Calculated properties

formula & space group & case & method & result \\
\hline
LuU3N4 & I4/mmm & - & the learned potential PET-OMATPES, at its own relaxed structure and not DFT's & volume V after geometry optimisation with a machine-learned force field 14.29 Å³ per atom; MLIP formation energy (MLIP-relaxed structures) -1.657 eV per atom; MLIP energy above competing phases (MLIP-relaxed structures) 43 meV/atom \\
Hg5Te2Br12 & P1 & - & r2SCAN+rVV10 & total magnetic moment per atom 0.00 μB/atom \\
NaEuTiO4 & P4/nmm & - & PBEsol & non-f band gap (PBEsol, valence from the Hubbard-I limit) 2.6 eV \\
Tl2CdSnSe4 & I-42m & temperature: 300, doping: 20 & scattering in proportion to the density of states in r2SCAN with spin-orbit coupling & Seebeck coefficient α with DOS-proportional scattering at an n-type carrier density of 10²⁰ cm⁻³ and 300 K -46 μV K⁻¹; p-type Seebeck coefficient S (10²⁰ cm⁻³, 300 K, DOS-proportional scattering) 48 μV K⁻¹ \\
ruthenarsenite (ruthenium monoarsenide) & - & - & r2SCAN+rVV10 & maximum local magnetic moment 0.32 μ_B; saturation magnetisation μ_0M_s 0.00 T; abs((N_↑ − N_↓)/(N_↑ + N_↓)) at EF 0.0 %; energy by which FM order is favored over the best competing order -13 meV per magnetic atom \\
CsRbTeO3 & P6_3 & - & PBE & total magnetic moment per atom 0.00 μB/atom \\
tetragonal lanthanum carbide & I4/mmm & - & r²SCAN & total magnetic moment per atom 0.00 μB/atom \\
Sb2SeS2 & Cm & - & r2SCAN+rVV10 & E_f -0.23 eV per atom \\
Y2ScH3Te3 & P-6m2 & - & r2SCAN+rVV10 & E_f -1.27 eV per atom \\
GdReC2 & P63/mmc & - & r²SCAN & E_f -0.10 eV per atom \\
CuInTeS & I2_12_12_1 & - & r2SCAN+rVV10 & E_f -0.44 eV per atom \\
BaCu2Sn2 & C2/m & compare: mixture & PBE & equilibrium volume V0 (GGA-PBE) 24.67 Å³ per atom; formation energy (DFT-PBE) -0.354 eV per atom \\
Li8MgGe & R-3m & - & PBE & theoretical density 1.43 g cm⁻³; decomposition energy (negative if stable) 17 meV/atom; energy of cohesion 1.96 eV per atom; DOS at EF 0.26 per eV per atom \\
KZnBi2 & I4/mmm & - & r2SCAN+rVV10 & total magnetic moment per atom 0.00 μB/atom \\
Gd2Ta3CN4 & P6_3/mmc & - & r²SCAN & atomic volume 12.1 Å³ per atom \\
NiHf(BO3)2 & R-3 & - & PBE & atomic volume 9.9 Å³ per atom \\